Calculated properties

Crystal & Space group & Case & Method & Remark & Result & observed \\
\hline
hexagonal Laves phase MgCo$_{2}$ & - & (10$\bar{1}$0)-oriented surface & PET-MAD, on structures that it relaxed and DFT didn't & on (10−10), with the saddle 0.39 eV below the gas & energy barrier for dissociating gaseous N$_{2}$ on the surface from a machine learning force field (MLFF), with structures optimised by the same model 0.00 eV & - \\
BaVO$_{3}$Cl & Pnma & (301)-oriented surface & r2SCAN+rVV10 & - & E$_{surf}$ 0.63 J/m^2 & - \\
Pb$_{7}$GdTh$_{7}$CmCl$_{48}$ & P3 & - & r2SCAN+rVV10 & - & bulk modulus B$_{0}$ 20 GPa & - \\
Mg$_{2}$In$_{2}$Se$_{5}$ & Pm & scheme: MBD-FI, parts: layers & HSE06+MBD-FI (on r2SCAN+rVV10's structures) & - & HSE06+MBD-FI exfoliation energy 21.2 meV/Å² & - \\
Fe$_{3}$CoB$_{4}$ & Pmm2 & - & r²SCAN & - & net spin moment 0.32 μB/atom & - \\
AgNi$_{2}$CoO$_{6}$ & C2/m & (001)-oriented surface, no spin & r2SCAN+U+rVV10 & - & ionization potential (IP) 4.98 eV & - \\
MnRuRh$_{2}$GaSi & P3m1 & - & r²SCAN & - & rigidity modulus 102 GPa; modulus of elasticity 265 GPa & - \\
Ca3AgSi3 & C2/m & - & r²SCAN & - & ΔE$_{f}$ -0.53 eV per atom & - \\
GaAl$_{2}$Te$_{3}$ & Cmc2$_{1}$ & - & r2SCAN+D4 & - & volume per atom 31.7 Å^3/atom & - \\
NaBaSr$_{4}$GeSe$_{5}$ & Amm2 & - & r²SCAN & - & density ρ 4.33 g/cm³; ΔE vs. competing phases 54 meV per atom; crystal binding energy relative to isolated atoms 4.20 eV per atom & - \\
In$_{4}$S$_{3}$Cl$_{3}$ & P$\bar{3}$1m & - & r2SCAN+rVV10 & - & ΔE$_{f}$ -0.99 eV per atom & - \\
RuAsSe & P2$_{1}$/c & neutral missing As atom (V$_{\mathrm{As}}$), As-rich & r2SCAN+rVV10 & - & formation energy 3.38 eV & - \\
K2YBiTe4 & P2/m & (001) surface & r2SCAN+rVV10 & - & E$_{surf}$ 0.48 J/m^2 & - \\
TaNbAu & P4/nmm & - & GGA-PBEsol & - & bulk modulus B$_{0}$ 206 GPa & - \\
RhZnAl$_{2}$ & Fm$\bar{3}$m & - & r²SCAN & - & net spin moment 0.00 μB/atom & - \\
CuInTe$_{2}$ & I$\bar{4}$2d & - & r²SCAN & - & density ρ 5.94 g/cm³; ΔE vs. competing phases -31 meV per atom; crystal binding energy relative to isolated atoms 3.07 eV per atom & density 6.1 g/cm³ (chalcopyrite), cohesive energy 2.78 eV per atom (mass spectrometry) \\
Sc$_{2}$NiBi$_{2}$ & R3m & - & HSE06+D3 & - & density ρ 8.73 g/cm³; ΔE vs. competing phases 24 meV per atom & - \\
SrNb$_{6}$O$_{16}$ & Cm & - & HSE & - & calculated E$_{g}$ 3.61 eV & - \\
MoFe$_{3}$Al$_{2}$ & P$\bar{3}$m1 & - & r²SCAN & - & rigidity modulus 157 GPa; modulus of elasticity 384 GPa & - \\
InSb$_{2}$Te$_{4}$ & R$\bar{3}$m & - & r2SCAN+rVV10 & - & rigidity modulus 14 GPa; modulus of elasticity 38 GPa & - \\
BiHgO$_{2}$Cl & P2$_{1}$/m & - & r2SCAN+rVV10 & - & density ρ 8.25 g/cm³; ΔE vs. competing phases 34 meV per atom; crystal binding energy relative to isolated atoms 3.11 eV per atom & - \\
(N2)(N2O4) & P21/c & - & r2SCAN+rVV10 & - & bulk modulus B$_{0}$ 7 GPa & - \\
Hf$_{3}$PbC$_{2}$ & P6$_{3}$/mmc & - & r²SCAN & - & ΔE$_{f}$ -0.88 eV per atom & - \\
NiCu3 & Pm-3m & (211) surface, no spin & r²SCAN & - & vacuum work function 4.66 eV & - \\
CsHf$_{12}$Sb$_{4}$Te$_{4}$ & Cmmm & - & r2SCAN+rVV10 & - & rigidity modulus 31 GPa; modulus of elasticity 77 GPa & - \\
Na$_{4}$CuCl$_{5}$ & C2/m & - & r²SCAN & - & density ρ 2.47 g/cm³; ΔE vs. competing phases 35 meV per atom; crystal binding energy relative to isolated atoms 3.23 eV per atom & - \\
Ba$_{2}$Ni$_{2}$GaP & Cmc2$_{1}$ & - & r²SCAN & - & ΔE$_{f}$ -0.68 eV per atom & - \\
Ho$_{2}$Zn$_{6}$Si$_{3}$ & P$\bar{6}$2m & - & r²SCAN & - & specific surface energy of the easiest face in its most favourable termination 1.08 J/m^2; electron work function for the energetically most favorable surface orientation and termination 4.08 eV; exposed Si fraction on the most stable surface (top view) 33 % & - \\
HfMo$_{6}$S$_{14}$Br$_{6}$Cl$_{6}$ & R$\bar{3}$m & - & r2SCAN+D4 & - & volume per atom 25.9 Å^3/atom & - \\
ZrGe$_{7}$O$_{16}$ & Immm & - & HSE & - & density ρ 6.08 g/cm³; ΔE vs. competing phases 62 meV per atom & - \\
Bi$_{3}$Al$_{3}$W$_{2}$S$_{13}$ & P312 & (0001)-oriented surface & r2SCAN+rVV10 & - & E$_{surf}$ 0.12 J/m^2 & - \\
Ag$_{24}$In$_{7}$Si & Pm$\bar{3}$m & (111)-oriented surface, slab: large & RPBE & - & DFT (RPBE) adsorption energy for H* 0.14 eV; DFT (RPBE) adsorption energy for Cl* -0.52 eV; ΔE_H* − ΔE_Cl* (RPBE) 0.65 eV & - \\